Calculated properties

At the OFR2 level, Zn substituting for Co (site 1 of 7) in FeCo7Pd4 (space group P3m1) (3.57% Zn) shows a density of states within about 0.4 eV of the Fermi level of 0.912 states/eV per atom, a spin polarisation near the Fermi level of -61.35 %, a net spin moment of the cell of 62.71 μB and a largest spin moment on one atom of 2.717 μB.
According to HSE06 hybrid DFT, the neutral point defect Vac_Hf in Hf2Ni4Si4Ti (space group Immm, orthorhombic) (supercell size: 33 atoms) has a density of states within about 0.4 eV of the Fermi level of 0.359 states/eV per atom.